Computed values

According to HSE06 hybrid DFT, Al4CoNi2 (R-3m) has a calculated band gap of 0.00 eV. According to rVV10, Sc6SnTe10 (R-3m) (+3% biaxial strain in the (0001) plane, other dimensions held) has a calculated band gap of 0.43 eV. At the PBEsol+DMFT level, MoTa4Si3 (Cmmm) (at 2 GPa) shows a calculated band gap of 0.00 eV. At the DFT (PBEsol) level, IrTi8 (I4/mmm) (at 8 GPa) shows a calculated band gap of 0.00 eV. According to HSE06 hybrid DFT, CuPdRhZr (Pmmm) has a calculated band gap of 0.00 eV. According to HSE06 hybrid DFT, FeSi5 (I4/mcm) (-3% biaxial strain in the (001) plane) has a calculated band gap of 0.00 eV. At the HSE06 hybrid DFT level, Al3In2AsP4 (R3m) (+1.6% biaxial strain in the (0001) plane, other dimensions held) shows a calculated band gap of 1.62 eV. According to HSE06 hybrid DFT, Au2SrGeO4 (I222) (-3% uniaxial strain along [010]) has a calculated band gap of 1.34 eV.